{"compound": "MgSc2O4", "space_group": "Fd-3m", "method": "r²SCAN", "computed band gap Eg [eV]": 4.5}
{"compound": "Na4TlNiO3", "space_group": "P4/mmm", "method": "r²SCAN", "site magnetic moment (max.) [μ_B]": 0.85, "μ0M [T]": 0.00, "absolute value of the spin polarization at EF [%]": 0.00, "lowest energy among non-FM spin configurations, referenced to FM [meV per magnetic atom]": -4}
{"compound": "Ta2NbMn3", "space_group": "P-3m1", "method": "r²SCAN", "ΔHf [eV atom⁻¹]": -0.1}
{"compound": "cementite-type tricobalt carbide", "method": "r2SCAN with spin-orbit coupling in second variation", "r2SCAN orbital moment on the atom with the largest magnetic moment [μ_B]": 0.041}
{"compound": "Lu3MgZrN5", "space_group": "P3m1", "method": "HSE06", "computed lowest direct bandgap [eV]": 2.36}
{"compound": "Ga8C", "space_group": "P-1", "method": "r²SCAN", "volume per atom [Å³ per atom]": 19}
{"compound": "Mg7B", "space_group": "Cmcm", "method": "r²SCAN", "net magnetic moment μ [μ_B/atom]": 0.0}
{"compound": "Re(NH3)2O(OH)2·2H2O", "space_group": "P-1", "method": "HSE06+D3", "ΔHf [eV atom⁻¹]": -0.8}
{"compound": "Ni3TiO5", "space_group": "P6_3/mmc", "method": "r2SCAN+U", "volume per atom [Å³ per atom]": 11}
{"compound": "PdSi3", "space_group": "Cmc21", "method": "r²SCAN", "ΔHf [eV atom⁻¹]": -0.2}
{"compound": "dichromium pentoxide (Cr2O5)", "space_group": "Pmmn", "method": "r2SCAN+U", "site magnetic moment (max.) [μ_B]": 0.74, "μ0M [T]": 0.00, "lowest energy among non-FM spin configurations, referenced to FM [meV per magnetic atom]": -75}
{"compound": "ScNi2Si3", "space_group": "I4/mmm", "method": "r²SCAN", "remark": "the magnetic order is undecided", "net magnetic moment μ [μ_B/atom]": 0.1}
{"compound": "Ti8TaTlSi2C6", "space_group": "P-3m1", "method": "r²SCAN", "volume per atom [Å³ per atom]": 13}
{"compound": "YHf3N3", "space_group": "R-3m", "method": "r²SCAN", "ΔHf [eV atom⁻¹]": -1.7}
{"compound": "P3NO9", "space_group": "Cc", "method": "evGW0 from r2SCAN", "evGW0 direct band gap [eV]": 6.55}
{"compound": "LiCo2Al", "space_group": "Fm-3m", "system": "treated as non-magnetic", "method": "r²SCAN", "ΔHf [eV atom⁻¹]": 0.1}